DFT results

Q: What does r2SCAN+U and HSE06 give for NiFe2(PO4)2 [P21/c]?
A: The strongest IR peak position is 1043 cm-1, the IR intensity of the most intense mode is 1843 km/mol, the total integrated IR intensity is 8161 km/mol and the highest polar LO phonon frequency is 1155 cm-1.

Task: estimate the r²SCAN result for monoclinic magnesium molybdenum nitride Mg3MoN4 [C2/m].
Answer: strongest IR peak position 669 cm-1, IR intensity of the most intense mode 1656 km/mol, total integrated IR intensity 8821 km/mol and highest polar LO phonon frequency 916 cm-1

Q: What does r2SCAN+U and HSE06 give for Ca2VO4 [P21/c]?
A: The strongest IR peak position is 667 cm-1, the IR intensity of the most intense mode is 713 km/mol, the total integrated IR intensity is 5782 km/mol and the highest polar LO phonon frequency is 895 cm-1.

Task: estimate the r²SCAN result for monoclinic scandium orthoaluminate [P21/m].
Answer: strongest IR peak position 497 cm-1, IR intensity of the most intense mode 995 km/mol, total integrated IR intensity 4395 km/mol and highest polar LO phonon frequency 905 cm-1

Task: estimate the r²SCAN result for monoclinic CaGeSiO5 [C2/c].
Answer: strongest IR peak position 812 cm-1, IR intensity of the most intense mode 875 km/mol, total integrated IR intensity 6152 km/mol and highest polar LO phonon frequency 1022 cm-1

Task: estimate the r²SCAN result for tetragonal yttrium oxide fluoride.
Answer: strongest IR peak position 359 cm-1, IR intensity of the most intense mode 1138 km/mol, total integrated IR intensity 1753 km/mol and highest polar LO phonon frequency 607 cm-1

Q: What does r2SCAN+rVV10 and r2SCAN give for triclinic cesium indium sulfide Cs4In2S5 [P-1]?
A: The strongest IR peak position is 260 cm-1, the IR intensity of the most intense mode is 404 km/mol, the total integrated IR intensity is 2377 km/mol and the highest polar LO phonon frequency is 360 cm-1.

Task: estimate the r2SCAN+rVV10 and r2SCAN result for monoclinic hafnium zirconium sulfide HfZrS4 [C2/m].
Answer: strongest IR peak position 158 cm-1, IR intensity of the most intense mode 2087 km/mol, total integrated IR intensity 4357 km/mol and highest polar LO phonon frequency 342 cm-1

Task: estimate the r²SCAN result for monoclinic strontium copper aluminum selenide SrCuAlSe3 [P21/m].
Answer: strongest IR peak position 166 cm-1, IR intensity of the most intense mode 749 km/mol, total integrated IR intensity 2083 km/mol and highest polar LO phonon frequency 348 cm-1

Q: What does r2SCAN+U and HSE06 give for triclinic manganese iron tungsten oxide Mn2FeWO6 [P1]?
A: The strongest IR peak position is 357 cm-1, the IR intensity of the most intense mode is 1474 km/mol, the total integrated IR intensity is 10586 km/mol and the highest polar LO phonon frequency is 793 cm-1.

Task: estimate the r²SCAN result for monoclinic copper diphosphide [P21/c].
Answer: strongest IR peak position 444 cm-1, IR intensity of the most intense mode 28.1 km/mol, total integrated IR intensity 87.5 km/mol and highest polar LO phonon frequency 469 cm-1

Task: estimate the r2SCAN and HSE06 result for monoclinic gadolinium orthoniobate [P2/c].
Answer: strongest IR peak position 650 cm-1, IR intensity of the most intense mode 1542 km/mol, total integrated IR intensity 6719 km/mol and highest polar LO phonon frequency 849 cm-1

Q: What does r2SCAN and HSE06 give for orthorhombic strontium copper fluoride Sr2CuF6 [Cmce]?
A: The strongest IR peak position is 311 cm-1, the IR intensity of the most intense mode is 318 km/mol, the total integrated IR intensity is 1822 km/mol and the highest polar LO phonon frequency is 558 cm-1.

Task: estimate the r²SCAN result for hexagonal lanthanum copper oxide LaCuO2 [P63/mmc].
Answer: strongest IR peak position 282 cm-1, IR intensity of the most intense mode 1242 km/mol, total integrated IR intensity 2174 km/mol and highest polar LO phonon frequency 700 cm-1

Q: What does r2SCAN+rVV10 and r2SCAN give for tetragonal In2TeS4 [I4/m]?
A: The strongest IR peak position is 152 cm-1, the IR intensity of the most intense mode is 1820 km/mol, the total integrated IR intensity is 3196 km/mol and the highest polar LO phonon frequency is 323 cm-1.

Task: estimate the r²SCAN result for KSr4(BO3)3 [Ama2].
Answer: strongest IR peak position 1246 cm-1, IR intensity of the most intense mode 2809 km/mol, total integrated IR intensity 11235 km/mol and highest polar LO phonon frequency 1341 cm-1

Q: What does r2SCAN+U and HSE06 give for monoclinic manganese scandium chromium oxide MnSc2CrO6 [P21/c]?
A: The strongest IR peak position is 508 cm-1, the IR intensity of the most intense mode is 1074 km/mol, the total integrated IR intensity is 9762 km/mol and the highest polar LO phonon frequency is 782 cm-1.

Task: estimate the r²SCAN result for CaGe2O5 [Pbam].
Answer: strongest IR peak position 487 cm-1, IR intensity of the most intense mode 921 km/mol, total integrated IR intensity 5676 km/mol and highest polar LO phonon frequency 789 cm-1

Task: estimate the r2SCAN+U and HSE06 result for NiGeF6 [R-3].
Answer: strongest IR peak position 601 cm-1, IR intensity of the most intense mode 744 km/mol, total integrated IR intensity 2031 km/mol and highest polar LO phonon frequency 699 cm-1

Q: What does r2SCAN+U and HSE06 give for trigonal copper aluminum chromium oxide Cu2AlCrO4 [P-3m1]?
A: The strongest IR peak position is 522 cm-1, the IR intensity of the most intense mode is 1927 km/mol, the total integrated IR intensity is 4897 km/mol and the highest polar LO phonon frequency is 866 cm-1.

Q: What does r²SCAN give for orthorhombic barium cerium oxide [Imma]?
A: The strongest IR peak position is 372 cm-1, the IR intensity of the most intense mode is 1218 km/mol, the total integrated IR intensity is 6120 km/mol and the highest polar LO phonon frequency is 598 cm-1.

Task: estimate the r2SCAN+U and HSE06 result for cubic perovskite rubidium cobalt trifluoride.
Answer: strongest IR peak position 391 cm-1, IR intensity of the most intense mode 515 km/mol, total integrated IR intensity 1042 km/mol and highest polar LO phonon frequency 477 cm-1

Task: estimate the r2SCAN+U and HSE06 result for trigonal barium magnesium nickel fluoride BaMgNiF6 [P-31c].
Answer: strongest IR peak position 382 cm-1, IR intensity of the most intense mode 842 km/mol, total integrated IR intensity 2040 km/mol and highest polar LO phonon frequency 533 cm-1

Task: estimate the r2SCAN+rVV10 and HSE06 result for tetragonal C14H24FeKN8 [I4/m].
Answer: strongest IR peak position 2140 cm-1, IR intensity of the most intense mode 516 km/mol, total integrated IR intensity 2549 km/mol and highest polar LO phonon frequency 3196 cm-1

Task: estimate the r2SCAN+rVV10 and r2SCAN result for monoclinic Ag2ZnSnTeS3 [Cm].
Answer: strongest IR peak position 308 cm-1, IR intensity of the most intense mode 310 km/mol, total integrated IR intensity 1844 km/mol and highest polar LO phonon frequency 351 cm-1

Q: What does r2SCAN+rVV10 and r2SCAN give for monoclinic silver gallium ditelluride [P21/c]?
A: The strongest IR peak position is 221 cm-1, the IR intensity of the most intense mode is 155 km/mol, the total integrated IR intensity is 465 km/mol and the highest polar LO phonon frequency is 235 cm-1.

Q: What does r²SCAN give for monoclinic barium zinc titanium oxide BaZnTi2O6 [C2/c]?
A: The strongest IR peak position is 633 cm-1, the IR intensity of the most intense mode is 2435 km/mol, the total integrated IR intensity is 10239 km/mol and the highest polar LO phonon frequency is 891 cm-1.

Task: estimate the r2SCAN+U and HSE06 result for Co4Nb2O9 [P-3c1].
Answer: strongest IR peak position 566 cm-1, IR intensity of the most intense mode 4633 km/mol, total integrated IR intensity 15148 km/mol and highest polar LO phonon frequency 769 cm-1

Task: estimate the r2SCAN+rVV10 and r2SCAN result for monoclinic As4Se2S3 [C2/c].
Answer: strongest IR peak position 322 cm-1, IR intensity of the most intense mode 552 km/mol, total integrated IR intensity 1695 km/mol and highest polar LO phonon frequency 361 cm-1

Task: estimate the r²SCAN result for monoclinic magnesium zinc oxide MgZn3O4 [Cm].
Answer: strongest IR peak position 405 cm-1, IR intensity of the most intense mode 1020 km/mol, total integrated IR intensity 4015 km/mol and highest polar LO phonon frequency 632 cm-1

Task: estimate the r2SCAN+rVV10 and r2SCAN result for tetragonal Mg2SnSiAs4 [I-4].
Answer: strongest IR peak position 384 cm-1, IR intensity of the most intense mode 636 km/mol, total integrated IR intensity 2293 km/mol and highest polar LO phonon frequency 397 cm-1

Task: estimate the r²SCAN result for orthorhombic yttrium molybdenum boride YMoB4 [Pbam].
Answer: strongest IR peak position 234 cm-1, IR intensity of the most intense mode 363 km/mol, total integrated IR intensity 1472 km/mol and highest polar LO phonon frequency 830 cm-1